Task: estimate the harmonic transition-state theory on optB88-vdW//rev-vdW-DF2 result for the reaction Si2H6* → 2 SiH3* on Ni/Si-terminated NiSi(111) precovered with 1.9 (EtCp) per nm² (1.54 nm² cell) (remark: the same calculation in rev-vdW-DF2 missed its lab check on clean surfaces' barriers; the barrier may be far too high, as the top wasn't joined to the reactant; no saddle, as the path falls straight to the products).
Answer: log10(k_f/s⁻¹) at 200 °C 2.4, log10(k_f/s⁻¹) at 300 °C 3.7, log10(k_f/s⁻¹) at 400 °C 4.6 and log10 of the reverse reaction rate per site in s⁻¹ at unit coverages and 300 °C -7.1

Task: estimate the ωB97M-V/SMD//B3LYP-D4 with no outer waters result for the aqueous conversion of [Ca(C3H3O4)(H2O)6]⁺ (dodecahedral, singlet, ligand bound by 2 carboxyl O, protonated at carboxyl O) to [Ca(C3H3O4)(H2O)5]⁺ (pentagonal bipyramidal, singlet, ligand bound by 2 carboxyl O, protonated at carboxyl O) (balanced by liquid water; ligand, in any protonation state: malonate) (remark: not checked against measurements).
Answer: standard Gibbs free energy change at 25 °C 7.2 kJ/mol

Q: What does r2SCAN meta-GGA give for nitrogen diffusion along the CSL heterointerface of Rh(111) and O-terminated low-quartz SiO2(0001) (13:4 supercell match, relative rotation 13.9°, with the strain (-1.5% and -1.5%) applied to SiO2) (remark: this method missed its lab check; an idealized interface; some host atoms leave their sites in the lowest form)?
A: The barrier to interstitial diffusion of N along [-101] is 1.03 eV and the barrier to interstitial diffusion of N along [1-21] is 1.03 eV.

Task: estimate the HSE06 on r2SCAN geometries result for an O atom (bonded to 1 In and 2 Ga; 3.46 Å from the defect) at an O vacancy holding one H (charge -1; as H on metal; the missing O was bonded to 3 Ga; nearest metals Ga at 1.9 Å, Ga at 2.1 Å, Ga at 2.4 Å, Ga at 2.7 Å and Ga at 3.4 Å) in amorphous In-Ga-O with In:Ga = 1:2 (remark: such values missed their lab check; a learned potential made the glass; it may ionize in a larger cell; metals trap two of the electrons, and in HSE06 such forms are almost never as stable as charge +1; the sign means little, as η is near 1).
Answer: ¹⁷O quadrupole coupling C_Q (eQV_zz/h) 5.25 MHz

Task: estimate the rev-vdW-DF2 result for Ru(acac)2(CO)2 adsorbed on Ru(10-15) precovered with 4.1 CH3 per nm² (1.69 nm² cell, acac: acetylacetonate).
Answer: longest Ru-C bond length in the adsorbate 2.11 Å

Task: estimate the HISS result for a Zn-on-Hf substitution in hafnon (hafnium silicate) (net spin moment: 1 μB for charge +1, 0 μB for charge 0) (remark: the same atoms are lower as another defect).
Answer: generalized coordinate change ΔQ, charge states +1/0 3.47 amu^½ Å and maximum ionic displacement between the +1 and 0 charge states 0.24 Å

Task: estimate the PBEsol ΔSCF on r2SCAN+rVV10 geometries result for a surface Si atom (bonded to 3 N and H; 0.4 Å below the adsorbate-free surface's top heavy atom) beside reacted SiHMe3 (split into C2H7Si (on N and Si) and CH3 (on Si)) on beta-Si3N4 (0001) (clean surface) (adsorbed at an areal density of 0.67/nm²) (remark: its lab check passed, but had no case like this; the surface is metastable, as it has a lower form; other products may be lower).
Answer: Si 2p3/2 core ionization energy (relative to the vacuum level of the surface with no adsorbate, calibrated using one experimental peak) 106.86 eV and Si 2p3/2 binding energy shift relative to the substrate peak 0.13 eV

Q: What does PBEsol ΔSCF on r2SCAN+rVV10 geometries give for a surface Co atom (bonded to 9 Co, and to N of the adsorbate; 0.2 Å above the adsorbate-free surface's top heavy atom) beside reacted SiMe3(NHSiMe3) (split into C5H16NSi2 (on Co) and CH3 (on Co)) on clean (0001) surface of cobalt (adsorbed at an areal density of 0.68/nm²) (remark: its lab check passed, but had no case like this; other products may be lower; about the mean of a spin-split line)?
A: The Co 2p3/2 binding energy shift relative to the substrate peak is -0.13 eV.

Q: What does HSE06 on r2SCAN geometries give for a Ga atom (bonded to 5 O at 1.84 to 2.05 Å) in amorphous In-Ga oxide (In:Ga = 1:5) (defect-free, quenched sample 8) (remark: such values missed their lab check; a learned potential made the glass)?
A: The quadrupole interaction constant C_Q of the ⁷¹Ga nucleus is -12.3 MHz.

Q: What does r2SCAN-D4//ωB97X-D3(BJ) give for the gas-phase ion-pair formation e⁻ + SeH(hmds) → Se(hmds)⁺ + H⁻ + e⁻ (hmds: bis(trimethylsilyl)amido) (remark: not checked against measurements; a ground state's spin is unsure)?
A: The 0 K thermochemical limit for the reaction is 9.30 eV.

Q: What does CCSD(T)//ωB97X-D3(BJ) give for F-atom loss on electron ionization of gaseous TeF6 (products: TeF5⁺ + F + 2 e⁻) (remark: not checked against measurements)?
A: The 0 K thermochemical limit for the reaction is 14.99 eV.

Task: estimate the r2SCAN meta-GGA result for CdTe in F-43m (in shear on (110) along [1-10], other stresses relaxed) (remark: past the first instability in r2SCAN).
Answer: Cauchy shear stress τ under 49% shear deformation 2.99 GPa, Cauchy shear stress τ under 52.5% shear deformation 3.22 GPa, Cauchy shear stress τ under 56% shear deformation 3.39 GPa, Cauchy shear stress τ under 59.5% shear deformation 3.44 GPa, Cauchy shear stress τ under 61.3% shear deformation 3.40 GPa and Cauchy shear stress τ under 63% shear deformation 3.27 GPa